First-principles data

[SOGGA11] CuBiTiS4 (Imma, No. 74), keeping the CuBiHfS4 lattice: density of states N(E) averaged over approximately EF ± 0.4 eV = 0.209 states/eV per atom
[HSE] Cr2MoSi (Ama2, No. 40): density of states N(E) averaged over approximately EF ± 0.4 eV = 0.440 states/eV per atom, ω_max(Γ) of the simulation cell = 417.3 cm^-1, ΔE_mix vs. Pm-3n Mo3Si and Pm-3n Cr3Si = 61.76 meV/atom